Calculated properties

With HSE06, we obtain for V_Nb[0] in NbPt3 (I4/mmm) (supercell size: 36 atoms) an average DOS within approximately ±0.4 eV of the Fermi level of 0.412 states/eV per atom.

With r²SCAN, we obtain for Al_Ga in PtPdAgGa (P4mm) (sublattice concentration 1/8) an average DOS within approximately ±0.4 eV of the Fermi level of 0.249 states/eV per atom.

Calculations on N_i[0] in Ti5GeSi2 (Fmmm) (supercell size: 32 atoms) with HSE06 yield an average DOS within approximately ±0.4 eV of the Fermi level of 0.634 states/eV per atom.

With GGA-PBEsol, we obtain for Ta6WCo5 (Immm) (remark: not the ground state) an average DOS within approximately ±0.4 eV of the Fermi level of 0.975 states/eV per atom, a spin polarization P close to the Fermi level of -0.56 % and a max. atomic spin moment m_s of 1.332 μB.

With HSE06, we obtain for V_Sn[0] (10-fold site) in Ni2Sn3 (P63/mmc) (supercell size: 30 atoms) an average DOS within approximately ±0.4 eV of the Fermi level of 0.331 states/eV per atom.

With N12, we obtain for F substituting for N (site 2 of 2) in Hf4ZnN3 (P63/mmc) (1 in 18) an average DOS within approximately ±0.4 eV of the Fermi level of 0.363 states/eV per atom.

Calculations on Ge substituting for Sn in AgCu4Sn (F-43m) (1 in 4) with r²SCAN yield an average DOS within approximately ±0.4 eV of the Fermi level of 0.363 states/eV per atom.

With r2SCAN+rVV10, we obtain for Ir2Ni4GaSi (P-4m2) an average DOS within approximately ±0.4 eV of the Fermi level of 0.730 states/eV per atom, a spin polarization P close to the Fermi level of -49.87 % and a max. atomic spin moment m_s of 0.813 μB.

With r²SCAN, we obtain for Ni3PtSi4Ge4 (I4/mmm) an average DOS within approximately ±0.4 eV of the Fermi level of 0.301 states/eV per atom and a NiSiGe–PtSiGe mixing energy (P4/mmm endmembers as reference) of 8.425 meV atom⁻¹.

Calculations on Pd substituting for Au (12-fold site) in Au4AgCu2 (Pbam) (1 in 16) with vdW-DF-cx yield an average DOS within approximately ±0.4 eV of the Fermi level of 0.310 states/eV per atom.

Calculations on TaPt9Ga2 (P4/mmm) with WC yield an average DOS within approximately ±0.4 eV of the Fermi level of 0.423 states/eV per atom.

With GGA-PBEsol, we obtain for Al_Mg[0] (14-fold site) in Mg4La5Al (P4/mmm) (supercell size: 40 atoms) an average DOS within approximately ±0.4 eV of the Fermi level of 0.942 states/eV per atom.

With GGA-PBEsol, we obtain for cubic Laves phase lanthanum dialuminide (Fd-3m) an average DOS within approximately ±0.4 eV of the Fermi level of 0.631 states/eV per atom.

Calculations on In substituting for Al (next to 2 Al and 6 Cu) in Ca2Cu7Al3 (P2/m) (1 in 6) with HSE06 yield an average DOS within approximately ±0.4 eV of the Fermi level of 0.352 states/eV per atom.

With SCAN, we obtain for Mg_Si (next to 6 Si) in GeSi7 (R-3m) (sublattice concentration 1/28) an average DOS within approximately ±0.4 eV of the Fermi level of 0.466 states/eV per atom.

With HISS, we obtain for Sr3LaTaAl3O12 (Amm2) an average DOS within approximately ±0.4 eV of the Fermi level of 0.290 states/eV per atom.

With GGA-PBEsol, we obtain for Fe_Au in AuAl (Pnma) (25% Fe-doped) an average DOS within approximately ±0.4 eV of the Fermi level of 0.415 states/eV per atom, a spin polarization P close to the Fermi level of -37.43 %, a total magnetization of the cell of 1.358 μB and a max. atomic spin moment m_s of 1.546 μB.

With MS-PBEl, we obtain for Sr substituting for Y (site 3 of 3) in MgY3Ag4 (P4/mmm) (1 in 12) an average DOS within approximately ±0.4 eV of the Fermi level of 0.687 states/eV per atom.

With optPBE-vdW, we obtain for Mn_Co in CaCo2BP (I4mm) (sublattice concentration 1/10) an average DOS within approximately ±0.4 eV of the Fermi level of 0.483 states/eV per atom.

With LDA, we obtain for Mg3CuAl3Ge2 (P31m) an average DOS within approximately ±0.4 eV of the Fermi level of 0.273 states/eV per atom.

With GGA-PBEsol, we obtain for Fe_Ni in ZrIr2Ni (P4/mmm) (sublattice concentration 1/8) an average DOS within approximately ±0.4 eV of the Fermi level of 0.784 states/eV per atom, a spin polarization P close to the Fermi level of -3.00 % and a max. atomic spin moment m_s of 1.928 μB.

Calculations on a neutral In vacancy in Rh2InP (Pmmn) (32-atom cell) with HSE06 yield an average DOS within approximately ±0.4 eV of the Fermi level of 0.281 states/eV per atom.

With r²SCAN, we obtain for Zr substituting for Ti in TiPdGe (P31m) (1 in 9) an average DOS within approximately ±0.4 eV of the Fermi level of 0.564 states/eV per atom.

Calculations on Mg4La2AuAg (Amm2) with rev-vdW-DF2 yield an average DOS within approximately ±0.4 eV of the Fermi level of 0.659 states/eV per atom.

Calculations on Lu_Y in Y3Ge5 (P-62c) (sublattice concentration 1/12) with N12 yield an average DOS within approximately ±0.4 eV of the Fermi level of 0.325 states/eV per atom.

Calculations on Ta5MoC5 (P1) with r²SCAN yield an average DOS within approximately ±0.4 eV of the Fermi level of 0.331 states/eV per atom and a Mo6C5–Ta6C5 mixing energy (C2/m endmembers as reference) of -9.656 meV atom⁻¹.

With r²SCAN, we obtain for v_W[0] in VW4O12 (I4/mmm) (supercell size: 34 atoms) an average DOS within approximately ±0.4 eV of the Fermi level of 0.214 states/eV per atom and a spin polarization P close to the Fermi level of 16.88 %.

With r2SCAN+D3(BJ), we obtain for Sb substituting for Se (site 6 of 7) in Hf4Se7Te (P3m1) (1 in 21) an average DOS within approximately ±0.4 eV of the Fermi level of 0.198 states/eV per atom.

Calculations on Zr2TiSi2 (P4/mbm) with r2SCAN-L yield an average DOS within approximately ±0.4 eV of the Fermi level of 0.851 states/eV per atom.

Calculations on Ta_Hf[0] (site 6 of 7) in Hf7TaC6N2 (Cm) (supercell size: 48 atoms) with r2SCAN+SOC yield an average DOS within approximately ±0.4 eV of the Fermi level of 0.209 states/eV per atom.

With HSEsol, we obtain for Ta8Ir (I4/mmm) an average DOS within approximately ±0.4 eV of the Fermi level of 0.752 states/eV per atom.

With r2SCAN+SOC, we obtain for Zr_Ti (site 3 of 3) in Ti3CrAl2C2 (P3m1) (sublattice concentration 1/12) an average DOS within approximately ±0.4 eV of the Fermi level of 0.468 states/eV per atom.